Calculated properties

crystal  case  theory  length of the defect's H-Al bond [Å]
α-aluminum oxide  Hf-H pair (Hf_Al–H_i), net charge -1, near-C3 geometry, strictly C1  RPBE at r2SCAN's lattice  1.690